DFT-PBEsol predicts that a neutral Hf vacancy in HfTiN2 [P-6m2] (36-atom cell) has an average DOS within approximately ±0.4 eV of the Fermi level of 0.291 states/eV per atom.